First-principles data

- EuPtAl2 (R3m): DFT (PBEsol) Hill-averaged Poisson ratio 0.270, longitudinal wave speed c_L in a polycrystal 4.016 km s⁻¹, transverse acoustic velocity v_T in polycrystalline form 2.253 km s⁻¹, θ_D from the mean sound velocity 268.4 K
- PbPdS (No. 29): WC near-Fermi-level density of states (DOS, window half-width ≈ 0.4 eV) 0.299 states/eV per atom
- VS2 (R3m), at 0.5 GPa: MS-B86bl theoretical bandgap 0.0 eV
- Mn2Fe3Pt2Ni (Pmm2): hybrid DFT (HSE06) (remark: not the ground state; doubtful: it relaxed to a cell whose proportions differ from the given one's by over 8%) theoretical bandgap 0.0 eV
- PdGeS (No. 29): DFT (r2SCAN) volume per atom 17 Å3/atom
- In2F3 (No. 12), under biaxial strain of -0.75% in the (001) plane: SevenNet-l3i5 (machine-learned potential) volume per atom 20 Å3/atom
- GaPt2La (No. 194): DFT (PBEsol) (remark: doubtful) near-Fermi-level density of states (DOS, window half-width ≈ 0.2 eV) 0.462 states/eV per atom
- PdY8 (No. 189), under biaxial strain of -2.4% in the (0001) plane: MEAM (force field) strain energy 9.198 meV atom⁻¹, mean in-plane stress (negative in compression) -1.970 GPa
- Ga3Pd2RhY3 (No. 189): PBEsol+DMFT long-time d-shell moment in the paramagnet (maximum over sites) 0.043 Bohr magnetons, largest equal-time local magnetic moment of any d shell 1.172 Bohr magnetons, quasiparticle mass enhancement 1.010
- ZrP2O6Cl2 (No. 164): rev-vdW-DF2 (remark: doubtful) electron band mass 1.27 mₑ
- Al4In2N3As3 (No. 156), +4.5% shear deformation between [0001] and [1-100]: DFT (r2SCAN) average nearest-neighbour interatomic distance 2.133 Å, minimum first-shell distance around In 2.177 Å, maximum distance from In to its first-shell neighbors 2.209 Å
- Hf3TiRh4Si4 (P-1): DFT (r2SCAN) formation energy from the elements -1.1 eV/atom
- PtNb2Se6 (C2/m): rev-vdW-DF2 near-Fermi-level density of states (DOS, window half-width ≈ 0.2 eV) 0.551 states/eV per atom
- Co3Pd5 (P4/mmm), +3% biaxial strain in the (001) plane: PBEsol+DMFT long-time d-shell moment in the paramagnet (maximum over sites) 1.879 Bohr magnetons, largest equal-time local magnetic moment of any d shell 1.995 Bohr magnetons
- W2MoSe3Te3 (No. 156), under 4 GPa: r2SCAN+rVV10 theoretical bandgap 0.0 eV
- Al4CuPtCa2 (No. 38), same cell size and shape as Ba2PtCuAl4: DFT (PBEsol) near-Fermi-level density of states (DOS, window half-width ≈ 0.2 eV) 0.462 states/eV per atom, Voigt–Reuss–Hill shear modulus 21.68 GPa, modulus of elasticity (Hill average) 48.78 GPa, Hill-averaged Poisson ratio 0.125, longitudinal wave speed c_L in a polycrystal 3.561 km s⁻¹, transverse acoustic velocity v_T in polycrystalline form 2.331 km s⁻¹
- CdKPS4 (No. 82): TASK electron band mass 2.50 mₑ
- PtNiTe10 (No. 12): HISS near-Fermi-level density of states (DOS, window half-width ≈ 0.4 eV) 0.272 states/eV per atom
- Co2Ni2Ru3 (No. 12): DFT (PBEsol) average distance from the Ni site to its 12 nearest neighbors 2.549 Å
- CF4 (No. 15), under 4 GPa: rVV10 (remark: without LO-TO splitting) maximum zone-center phonon frequency (no LO-TO splitting) 1228 cm-1
- C34H20F4O2 (P-1), at 6 GPa: rVV10 (remark: doubtful: the cell isn't fully relaxed) lowest zone-center optical phonon frequency (negative if imaginary) 73.36 cm-1
- LuCu2O4 (I41/a): MACE-MPA-0 (machine-learned potential) formation energy from the elements -1.8 eV/atom
- Co3NiHf8 (No. 123): PET-OMat-S (machine-learned potential) elastic modulus C44 46.56 GPa, Hill-averaged Poisson ratio 0.339, longitudinal wave speed c_L in a polycrystal 3.803 km s⁻¹, transverse acoustic velocity v_T in polycrystalline form 1.879 km s⁻¹, θ_D from the mean sound velocity 240.6 K
- Sc3LaAs4 (No. 65): PET-OMat-S (machine-learned potential) bulk modulus B 76 GPa
- PbHgKCs (No. 40): DFT (PBEsol) formation energy from the elements -0.2 eV/atom
- GaCuAgY (No. 216): PET-OMat-S (machine-learned potential) volume per atom 18 Å3/atom
- InZnGeN3 (No. 9): DFT (PBEsol) hole eff. mass (directional harmonic avg.) 0.300 mₑ
- zinc-blende GaSb (F-43m), -2.4% biaxial strain in the (001) plane: PET-OMAD-S (machine-learned potential) lowest zone-center optical phonon frequency (negative if imaginary) 220.0 cm-1
- Ga2NiFe4 (No. 166), under biaxial strain of -0.75% in the (0001) plane: optB88-vdW magnetization M 1.2 Bohr magnetons per atom
- Ni2AgCuIn2 (P3m1): MACE-MPA-0 (machine-learned potential) formation energy from the elements 0.0 eV/atom
- ZrSe3 (Cmcm), -3% biaxial strain in the (010) plane, other dimensions held: rev-vdW-DF2 near-Fermi-level density of states (DOS, window half-width ≈ 0.2 eV) 0.257 states/eV per atom, strain energy 13.22 meV atom⁻¹, mean in-plane stress (negative in compression) -2.934 GPa
- BiBaPO6 (No. 149): SevenNet-0 (machine-learned potential) lowest zone-center optical phonon frequency (negative if imaginary) 85.89 cm-1